First-principles data

HSE06 gives Ce(OH)2Cl (P2_1/m, no. 11) a sizes of the largest moments within atomic spheres (Ce) of 0.95 μB.
HSE06 predicts that Li5Ce3S8 (R-3m, no. 166) has a sizes of the largest moments within atomic spheres (Ce) of 0.98 μB.
HSE06 gives NiZr6Cl15 (Im-3m) a sizes of the largest moments within atomic spheres (Ni) of 0.36 μB and a sizes of the largest moments within atomic spheres (Zr) of 0.12 μB.
HSE06 gives Rb3AgCu2Br8 (P-3m1, no. 164) a sizes of the largest moments within atomic spheres (Cu) of 0.56 μB.
HSE06 gives K3Ca2HfO6 (C2/m, no. 12) a sizes of the largest moments within atomic spheres (O) of 0.38 μB.
HSE06 predicts that K3PbCe3S8 (R-3m) has a sizes of the largest moments within atomic spheres (Ce) of 0.99 μB.
HSE06 gives RbMnFe2Cl8 (C2/m, no. 12) a sizes of the largest moments within atomic spheres (Mn) of 4.54 μB, a sizes of the largest moments within atomic spheres (Fe) of 4.04 μB and a sizes of the largest moments within atomic spheres (Cl) of 0.18 μB.
HSE06 predicts that Ca5V3O12(O2) (P6_3/m, no. 176) has a sizes of the largest moments within atomic spheres (O) of 0.35 μB.
HSE06 gives NaSrZnF6 (P312, no. 149) a sizes of the largest moments within atomic spheres (Zn) of 0.31 μB and a sizes of the largest moments within atomic spheres (F) of 0.12 μB.
HSE06 predicts that KBa2Zn3F12 (R-3m, no. 166) has a sizes of the largest moments within atomic spheres (Zn) of 0.10 μB.
HSE06 predicts that Cs2NaMnBr6 (P-3m1, no. 164) has a sizes of the largest moments within atomic spheres (Mn) of 4.23 μB.
HSE06 predicts that RbZn2F6 (P-31m, no. 162) has a sizes of the largest moments within atomic spheres (F) of 0.20 μB and a sizes of the largest moments within atomic spheres (Zn) of 0.14 μB.
HSE06 gives Sr5Co3F19 (Cc, no. 9) a sizes of the largest moments within atomic spheres (Co) of 3.20 μB and a sizes of the largest moments within atomic spheres (F) of 0.15 μB.
HSE06 gives RbLi4Cu3Cl12 (Im-3, no. 204) a sizes of the largest moments within atomic spheres (Cu) of 0.64 μB.
HSE06 gives Cr(SO4)2 (R3) a sizes of the largest moments within atomic spheres (Cr) of 2.58 μB and a sizes of the largest moments within atomic spheres (O) of 0.20 μB.
HSE06 predicts that TlCe4S8 (C2/m, no. 12) has a sizes of the largest moments within atomic spheres (Ce) of 0.99 μB.
HSE06 predicts that CaAlF6 (Fm-3m, no. 225) has a sizes of the largest moments within atomic spheres (F) of 0.17 μB.
HSE06 predicts that Co2FeO4 (P4_122, no. 91) has a sizes of the largest moments within atomic spheres (Fe) of 4.03 μB, a sizes of the largest moments within atomic spheres (Co) of 2.47 μB and a sizes of the largest moments within atomic spheres (O) of 0.15 μB.
HSE06 gives KTl2Pa3S8 (R3m) a sizes of the largest moments within atomic spheres (Pa) of 0.89 μB.
HSE06 gives BaInCr2O8 (P-3, no. 147) a sizes of the largest moments within atomic spheres (Cr) of 0.77 μB.
HSE06 gives Bi5Ge2O12 (C2/m, no. 12) a sizes of the largest moments within atomic spheres (O) of 0.15 μB and a sizes of the largest moments within atomic spheres (Bi) of 0.11 μB.
HSE06 predicts that Ce8TaS17 (C2/m, no. 12) has a sizes of the largest moments within atomic spheres (Ce) of 0.95 μB and a sizes of the largest moments within atomic spheres (S) of 0.23 μB.
HSE06 predicts that Sr2InSnO6 (P21/c) has a sizes of the largest moments within atomic spheres (O) of 0.24 μB.
HSE06 gives Tl2CoBr2F2 (C2/m, no. 12) a sizes of the largest moments within atomic spheres (Co) of 2.55 μB.
HSE06 gives NaMn3O8 (C2/m, no. 12) a sizes of the largest moments within atomic spheres (Mn) of 2.96 μB and a sizes of the largest moments within atomic spheres (O) of 0.34 μB.
HSE06 predicts that KSrMnBr6 (P-31c, no. 163) has a sizes of the largest moments within atomic spheres (Mn) of 4.17 μB and a sizes of the largest moments within atomic spheres (Br) of 0.13 μB.
HSE06 gives Tl2Fe2Cl7 (Cm, no. 8) a sizes of the largest moments within atomic spheres (Fe) of 3.93 μB and a sizes of the largest moments within atomic spheres (Cl) of 0.15 μB.
HSE06 predicts that NaLi4Zn3F12 (Im-3, no. 204) has a sizes of the largest moments within atomic spheres (Zn) of 0.11 μB.
HSE06 predicts that ordered CeOBr0.5Cl0.5 (P4mm, no. 99) has a sizes of the largest moments within atomic spheres (Ce) of 0.94 μB.
HSE06 predicts that Nb2Br8Cl (P-1) has a sizes of the largest moments within atomic spheres (Nb) of 0.52 μB.
HSE06 gives Ba3Cr2NbO9 (P-3m1) a sizes of the largest moments within atomic spheres (Cr) of 2.46 μB.
HSE06 predicts that KCuVBr5 (C2/c, no. 15) has a sizes of the largest moments within atomic spheres (V) of 1.87 μB.